First-principles data

bare Co(0001) surface, band of the antisymmetric C-H stretch of CH2 bonded to C and S (mixed with the antisymmetric C-H stretch of CH3 bonded to C; one mode per cell) at the reacting site after the step EtSH → SEt* + H* (EtSH dissociates at a bond to H), 0.8 nm² cell by rev-vdW-DF2 (remark: such values missed their lab check in r2SCAN+rVV10; the product may have lower forms) → harmonic frequency 3022 cm-1
the gas-phase dissociative electron attachment e⁻ + SnMe3(tBu) → SnMe3⁻ + tBu by r2SCAN-D4//ωB97X-D3(BJ) (remark: not checked against measurements) → thermochemical reaction threshold ΔE(0 K) 0.71 eV
hydroxylated (-111) surface of monoclinic ZrO2 with 4.5 bridging OH groups per nm², surface Zr atom (bonded to 6 O, and to N of the adsorbate; 1.5 Å below the adsorbate-free surface's top heavy atom; one of 2 alike) beside the adsorbed product of the step O-H* + Hf(NEtMe)4 → O-Hf(NEtMe)3* + HNEtMe, coverage 0.75 per nm² by r2SCAN+rVV10 (remark: the product may have lower forms) → minimum Zr–O bond length 2.08 Å, maximum Zr–O bond length 2.31 Å, surface–adsorbate Zr–N bond length 2.52 Å
solid In(C9H19N2)2Cl (C9H19N2 has SMILES CCC(=NC(C)C)[N-]C(C)C), molecular crystal, space group C2/c, 2 formula units per primitive cell, hypothetical packing copied from the Al analogue by rev-vdW-DF2 → mass density 1.342 g/cm3, cell edge length parallel to the unique axis 8.199 Å
the third transition state in the aqueous oxidation of the Si-H bond of Si(SiH3)2(OH)-H (a cluster model of silicon) by peracetic acid, 3 further explicit waters, etchant at 1 mol/L, multistep oxidation; at this point: H-O forms, Si-H breaks, O-O breaks and 3 H transfers by ωB97M-V/SMD//B3LYP-D4 → Si–H(leaving group) Wiberg bond index 0.59, IAO atomic charge at the Si centre 0.79 e, charge of the departing H atom in the intrinsic atomic orbital basis -0.16 e
reaction iPr-dad* → 2 CH3CH(CH3)NCH* on Ni(111), iPr-dad: 1,4-diisopropyl-1,4-diazabutadiene by RPBE//rev-vdW-DF2 → forward activation barrier from the adsorbed reactant 0.44 eV, transition-state energy referenced to the vapour-phase reactant 0.35 eV
dissociation of adsorbed C2H5 into adsorbed CH3 and CH2 on the Si-terminated TaSi2(10-12) surface by optB88-vdW//rev-vdW-DF2 (remark: the same calculation in rev-vdW-DF2 missed its lab check) → forward activation barrier from the adsorbed reactant 1.84 eV
Ti-decorated Σ5 (210)[001] symmetric tilt GB in face-centred cubic Rh, substituting for Rh, 1.24 solute atoms per nm² by r²SCAN → nearest-neighbor Ti-Rh distance (shortest) 2.56 Å, net atomic charge of the Ti solute from Bader analysis 1.55 e, expansion normal to the boundary relative to the clean boundary 0.00 Å
β-Si3N4(0001) surface with 6.0 NH2 and 6.0 NH groups per nm², Hf atom (bonded to 4 I, and to N of the surface) of intact adsorbed HfI4, coverage 0.67 per nm² by r2SCAN ΔSCF on r2SCAN+rVV10 geometries (remark: its lab check passed, but had no case like this; its calibration, in a metal, may not carry over; less sure, as electrons probably drifted into a level that the hole pulls down; less sure for a transition metal in a compound) → Hf 4f7/2 core-level binding energy (CLBE, from the surface's pre-adsorption vacuum level, aligned to one measured peak) 21.13 eV
H absorbed interstitially just beneath the RhAl(110) surface with Al/Rh termination, 1.3 H atoms/nm², most stable site 2.15 to 4.3 Å deep by r2SCAN+rVV10 on rescaled rev-vdW-DF2 geometries (remark: the same calculation in rev-vdW-DF2 missed its lab check on pure metals) → absorption energy of H relative to ½ H2(g) (negative = exothermic) 1.15 eV, energy with respect to surface-adsorbed H 1.71 eV
amorphous In-Ga-Zn-O (In:Ga:Zn = 3:1:1), In atom (bonded to 5 O at 2.10 to 2.24 Å), defect-free, quenched sample 4 by HSE06 on r2SCAN geometries (remark: such values missed their lab check, which had only other elements; a learned potential made the glass) → ¹¹⁵In quadrupolar coupling constant C_Q 177 MHz
Ga dangling bond (backed by three N) with Si in place of the Ga near the interface of Al2O3 on Al0.25Ga0.75N(0001), 0.8 Å into the Al0.25Ga0.75N from interface 1, the Ga face, (0001), of Al0.25Ga0.75N against Al2O3 by HSE06 (remark: one site in one model; the defect moves or rebonds away from this site; its depth differs with its charge; this method missed its lab check) → +2/+1 trap level above the Al0.25Ga0.75N valence band edge 2.35 eV
neutral Ge atom interacting with a neutral Sn atom in vacuum, lowest electronic state found, head-on collision, by centre-of-mass energy by scalar-relativistic PBE0 (remark: not checked against measurements) → minimum approach distance at an energy of 1 eV 1.907 Å, minimum approach distance at an energy of 3 eV 1.806 Å, minimum approach distance at an energy of 10 eV 1.612 Å, minimum approach distance at an energy of 30 eV 1.382 Å, minimum approach distance at an energy of 100 eV 1.117 Å, minimum approach distance at an energy of 300 eV 0.890 Å
the reaction cyclo[C(CH3)(SiCl3)CHCHCHCH]* → (MeCp)* + SiCl3* on Si-terminated PtSi(011) (axes b < a < c) by harmonic transition-state theory on r2SCAN+rVV10//rev-vdW-DF2 (remark: the same calculation in rev-vdW-DF2 missed its lab check on barriers; further bonds break past the saddle) → log10(k_1/s⁻¹), forward step, T = 200 °C -9.8, log10(k_1/s⁻¹), forward step, T = 300 °C -5.6, log10(k_1/s⁻¹), forward step, T = 400 °C -2.6, common logarithm of the rate constant of the back reaction in s⁻¹ per site, at 300 °C and unit coverages -12.8, log10 of the reactive sticking probability at 300 °C -6.0
gas-phase dissociative ionization e⁻ + SbHMe2 → SbHMe + CH3⁺ + 2 e⁻ by B2GP-PLYP-D3(BJ)//ωB97X-D3(BJ) (remark: not checked against measurements) → thermochemical reaction threshold ΔE(0 K) 12.17 eV
the gas-phase oxidative addition Pt(CH3)2 + NH3 → PtH(CH3)2(NH2) by ωB97M-V//ωB97X-D3(BJ) (remark: this method missed its lab check on activation energies) → activation enthalpy ΔH‡ at 298 K for the singlet pathway from isolated reactants 67.1 kJ mol⁻¹
an isolated pair of neutral C and Kr atoms, lowest electronic state found, spin-unrestricted by scalar-relativistic r2SCAN → net unpaired electron count at an internuclear distance of 0.4 Å 4, net unpaired electron count at an internuclear distance of 0.45 Å 2, net unpaired electron count at an internuclear distance of 0.5 Å 2, net unpaired electron count at an internuclear distance of 0.6 Å 2, net unpaired electron count at an internuclear distance of 0.7 Å 2, net unpaired electron count at an internuclear distance of 0.8 Å 2
amorphous In-Ga-Zn-O (In:Ga:Zn = 3:1:2), O atom (bonded to 3 In and 1 Zn at 2.02 to 2.26 Å) (the 3rd highest in coupling of 3 such), defect-free, quenched sample 4 by r2SCAN with semicore states (remark: such values missed their lab check; a learned potential made the glass) → oxygen-17 quadrupolar coupling C_Q -2.10 MHz
free-standing α-Ga2O3(01-12) thin film (corundum, R-3c, 8 cation layers), indexed on a 5.0 × 5.0 × 13.4 Å cell, with 1 H2O taken up on each face per 27 Å² cell by r2SCAN+rVV10 (remark: not checked against measurements) → CN_eff (cation layer 1 from the surface, two-face average) 5.1, CN_eff (cation layer 2 from the surface, two-face average) 5.6, CN_eff (cation layer 3 from the surface, two-face average) 5.7, CN_eff (cation layer 4 from the surface, two-face average) 5.7
hydrogenated amorphous carbon (a-C:H) with 36% H (modelled as C96H54), one HF molecule by r2SCAN+rVV10 (remark: not checked against measurements; the glass is a bond-switching model) → ΔE_sol (free gas → lowest-energy site, negative if exothermic, median over 5 cells) -0.60 eV, incorporation energy with zero-point correction at the most stable site (from the free gas, negative if exothermic, median over 5 cells) -0.54 eV
reaction Ru(CH3NC(CH3)NCH2)(Me-amd)(CO)2* → Ru(Me-amd)(CO)2* + CH3NC(CH3)NCH2* on Ru(10-15), Me-amd: N,N'-dimethylacetamidinate by rev-vdW-DF2 (remark: further bonds break past the saddle) → TS Ru···N distance (bond cleavage) 2.28 Å, absolute value of the transition-state imaginary frequency, frozen slab 55 cm-1, net Bader charge of the adsorbate at the transition state -1.38 e, ZPE correction to E_a,fwd 0.00 eV
OH-terminated a-MoO3 (4.1 OH/nm²) as a model for molybdenum native oxide, MoO2Cl2 adsorbed on a full inhibitor layer of aniline (bound by aniline + OH* → C6H6N* + H2O; 2.7 per nm²), less one molecule per cell,, 1.46 nm² cell by HSE06-D3(BJ)//r2SCAN+rVV10 (remark: not checked against measurements; a structure isn't fully relaxed; one patch of a glass that a learned potential made) → adsorption energy of the intact molecule, negative when bound -1.13 eV
bond-switching model of amorphous SiO2 at normal density, one He atom, at one cell's lowest site, centred 3.21 Å from the nearest atom of the undisturbed glass, closest contact He to O 3.21 Å by PBE0-D3(BJ) on r2SCAN+rVV10 geometries (remark: not checked against measurements; the glass is a bond-switching model) → solution energy (relative to the free gas, negative if bound) -0.05 eV
bare W(110) surface, H2O adsorbed on a full inhibitor layer of chlorotrimethylsilane (bound by SiMe3Cl → SiC3H9* + Cl*; 2.0 per nm²), 1.48 nm² cell by transition-state theory on r2SCAN+rVV10 (remark: this method missed its lab check on layers' densities and losses; includes a rearrangement of the surface) → Arrhenius E_a for molecular desorption at 250 °C 0.52 eV, log10 of the pre-exponential factor for molecular desorption in s⁻¹ at 250 °C 16.0, log10 of the rate constant for non-dissociative desorption in s⁻¹ at 150 °C 9.9, log10 of the rate constant for non-dissociative desorption in s⁻¹ at 250 °C 11.1, log10 of the rate constant for non-dissociative desorption in s⁻¹ at 350 °C 11.8, log10 of the rate constant for non-dissociative desorption in s⁻¹ at 450 °C 12.4